First-principles data

(101) face of alpha-cristobalite SiO₂ carrying 4.9 hydroxyls per square nanometre as single silanols, C atom (in C6H13O3V; bonded to 3 H and C; C-C 1.49 Å; one of 2 alike) of the adsorbed product of the step O-VO(OiPr)2* + H → O-VO(OiPr)(OCMe2)* + H2 (earlier: VO(OiPr)3 binds at O-H and loses OiPr as iPrOH), coverage 0.61 × 10¹⁴ cm⁻² / PBEsol ΔSCF on r2SCAN+rVV10 geometries (remark: not checked against measurements; the product may have lower forms; less sure, as electrons probably drifted into a level that the hole pulls down) / core-level C 1s binding-energy shift (relative to C bonded to 3 H and C in gaseous VO(OiPr)3): 0.34 eV
adsorbate-free 4H-SiC(112̄0) surface, C atom (bonded to H, N and C, and to C of the surface; one of 2 alike) of intact adsorbed pyridine, coverage 0.93 × 10¹⁴ cm⁻² / HSE06 ΔSCF on r2SCAN+rVV10 geometries (remark: not checked against measurements) / core-level C 1s binding-energy shift (relative to C bonded to H, N and C in gaseous pyridine): -0.33 eV
SiO₂/4H-SiC(112̄0) interface, C atom (bonded to 1 H at 1.10 Å and 3 Si at 1.85 to 1.86 Å; bonded to the added H; 0.7 Å into the 4H-SiC from the interface) at a Si vacancy with added 2 H (charge -1; spin moment 1 μB; 2.1 Å into the 4H-SiC from the interface) in a stack / r2SCAN ΔSCF on HSE06 geometries (remark: atoms' shifts narrowly missed their lab check; one small model of the interface; the mean of any spin-split line) / core-level C 1s binding-energy shift (relative to the mean line inside the 4H-SiC without the defect): -0.47 eV
bare (001) surface of monoclinic HfO₂, C atom (bonded to 3 H and Al; C-Al 1.95 Å) of intact adsorbed AlMe3, coverage 0.95 × 10¹⁴ cm⁻² / HSE06 ΔSCF on r2SCAN+rVV10 geometries (remark: not checked against measurements; the surface is metastable, as it has a lower form; at best metastable, as a reacted form is lower) / core-level C 1s binding-energy shift (relative to C bonded to 3 H and Al in gaseous AlMe3): -0.98 eV
hydroxylated m-ZrO₂(1̄11) at a bridging OH coverage of 4.5 nm⁻², C atom (bonded to H, 2 C and Pt, and to Zr of the surface) of intact adsorbed Pt(MeCp)Me3, coverage 0.75 × 10¹⁴ cm⁻² / r2SCAN ΔSCF on r2SCAN+rVV10 geometries (remark: not checked against measurements) / core-level C 1s binding-energy shift (relative to C bonded to H, 2 C and Pt in gaseous Pt(MeCp)Me3, 1.41, 1.43 and 2.33 Å from its heavy neighbours): -1.07 eV / initial-state part of the C 1s shift (relative to C bonded to H, 2 C and Pt in gaseous Pt(MeCp)Me3, 1.41, 1.43 and 2.33 Å from its heavy neighbours): 0.01 eV / final-state (screening) part of the C 1s shift (relative to C bonded to H, 2 C and Pt in gaseous Pt(MeCp)Me3, 1.41, 1.43 and 2.33 Å from its heavy neighbours): -1.08 eV
bare (101̄0)-oriented β-Si₃N₄ surface, C atom (bonded to 3 H and N; one of 2 alike) of intact adsorbed SiMe3(NMe2), coverage 0.76 × 10¹⁴ cm⁻² / PBEsol ΔSCF on r2SCAN+rVV10 geometries (remark: not checked against measurements; a bond of the surface opens) / core-level C 1s binding-energy shift (relative to C bonded to 3 H and N in gaseous SiMe3(NMe2)): 1.01 eV
hydroxylated (0001) surface of α-Al₂O₃ with a bridging OH density of 15.3 nm⁻², C atom (bonded to H and 3 C; one of 3 alike) of intact adsorbed Al(iBu)3, coverage 0.73 × 10¹⁴ cm⁻² / HSE06 ΔSCF on r2SCAN+rVV10 geometries (remark: not checked against measurements) / core-level C 1s binding-energy shift (relative to C bonded to H and 3 C in gaseous Al(iBu)3): -1.67 eV
bare Cu(111), C atom (bonded to 3 H and O; one of 4 alike) of intact adsorbed Ti(OMe)4, coverage 1.14 per nm² / PBEsol ΔSCF on r2SCAN+rVV10 geometries (remark: not checked against measurements; the hole is probably overscreened in this small cell; a charge-transfer final state, so the main line may lie higher) / core-level C 1s binding-energy shift (relative to C bonded to 3 H and O in gaseous Ti(OMe)4, after adding the adsorbate-free surface's work function): -0.20 eV
(0001)-oriented wurtzite-phase ZnO, surface-hydroxylated to 5.6 bridging OH groups/nm², C atom (in C2H7OSn; bonded to 3 H and Sn; one of 2 alike) of the adsorbed product of the step O-SnMe3* + H2O → O-SnMe2(OH)* + CH4 (earlier: SnMe4 binds at O-H and loses Me as CH4), coverage 0.92 × 10¹⁴ cm⁻² / PBEsol ΔSCF on r2SCAN+rVV10 geometries (remark: not checked against measurements; the slab has an unscreened polarization field; the product may have lower forms) / core-level C 1s binding-energy shift (relative to C bonded to 3 H and Sn in gaseous SnMe4): -1.68 eV
diamond (C), substitutional platinum impurity, charge +2, atom: C with 3 C at 1.50 to 1.51 Å and 1 Pt at 1.85 Å, 1.9 Å from the defect / r2SCAN ΔSCF (remark: such values missed their lab check; one k-point can split like atoms by about 0.3 eV; less sure, as charge may have moved towards the hole) / core-level C 1s binding-energy shift (relative to the perfect crystal): 1.73 eV / final-state (screening) part of the C 1s shift (relative to the perfect crystal): -0.53 eV
bare W(110), C atom (bonded to 2 H, C and Zn, and to W of the surface) of intact adsorbed ZnEt2, coverage 0.88 per nm² / PBEsol ΔSCF on r2SCAN+rVV10 geometries (remark: not checked against measurements; at best metastable, as a reacted form is lower) / core-level C 1s binding-energy shift (relative to C bonded to 2 H, C and Zn in gaseous ZnEt2, after adding the adsorbate-free surface's work function): -0.82 eV
bare (010)-oriented β-Ga₂O₃ surface, C atom (in C4F5; bonded to F and C, and to O of the surface) of reacted hexafluorobutadiene (split into F (on Ga) and C4F5 (on Ga and O)), coverage 0.73 × 10¹⁴ cm⁻² / HSE06 ΔSCF on r2SCAN+rVV10 geometries (remark: not checked against measurements; the surface is metastable, as it has a lower form; other products may be lower; less sure, as electrons probably drifted into a level that the hole pulls down) / core-level C 1s binding-energy shift (relative to C bonded to 2 F and C in gaseous C4F6): -0.44 eV
clean GaN(101̄0) slab, C atom (in C8H13Pt; bonded to 3 H and C) of reacted Pt(MeCp)Me3 (split into C8H13Pt (on Ga and N) and CH3 (on Ga)), coverage 1.01 × 10¹⁴ cm⁻² / r2SCAN ΔSCF on r2SCAN+rVV10 geometries (remark: not checked against measurements; other products may be lower) / core-level C 1s binding-energy shift (relative to C bonded to 3 H and C in gaseous Pt(MeCp)Me3): -0.59 eV / initial-state part of the C 1s shift (relative to C bonded to 3 H and C in gaseous Pt(MeCp)Me3): 1.19 eV / final-state (screening) part of the C 1s shift (relative to C bonded to 3 H and C in gaseous Pt(MeCp)Me3): -1.78 eV
clean Cu₂O(111) slab, C atom (bonded to H, O and 2 C) of intact adsorbed iPrOH, coverage 0.81 × 10¹⁴ cm⁻² / HSE06 ΔSCF on r2SCAN+rVV10 geometries (remark: not checked against measurements; another termination may be more stable; the surface is metastable, as it has a lower form; includes a rearrangement of the slab; less sure, as electrons probably drifted into a level that the hole pulls down) / core-level C 1s binding-energy shift (relative to C bonded to H, O and 2 C in gaseous iPrOH): 0.06 eV
bare (0001)-oriented ruthenium surface, C atom (in C14H17Ru; bonded to H, 2 C and Ru; one of 5 alike) of the adsorbed product of the step Ru(EtCp)2 → C14H17Ru* + H* (Ru(EtCp)2 dissociates at a C-H bond of an ethyl's CH3), coverage 0.99 × 10¹⁴ cm⁻² / PBEsol ΔSCF on r2SCAN+rVV10 geometries (remark: not checked against measurements; the product may have lower forms; the hole is probably overscreened in this small cell; a charge-transfer final state, so the main line may lie higher) / core-level C 1s binding-energy shift (relative to C bonded to H, 2 C and Ru in gaseous Ru(EtCp)2, the lower in binding energy of 2 such, after adding the adsorbate-free surface's work function): 0.62 eV
clean TiN(100) slab, C atom (bonded to 3 H and N; one of 2 alike) of intact adsorbed SiH3(NMe2), coverage 0.86 × 10¹⁴ cm⁻² / r2SCAN ΔSCF on r2SCAN+rVV10 geometries (remark: not checked against measurements; the hole is probably overscreened in this small cell) / core-level C 1s binding-energy shift (relative to C bonded to 3 H and N in gaseous SiH3(NMe2), after adding the adsorbate-free surface's work function): -2.11 eV / final-state (screening) part of the C 1s shift (relative to C bonded to 3 H and N in gaseous SiH3(NMe2), after adding the adsorbate-free surface's work function): -2.02 eV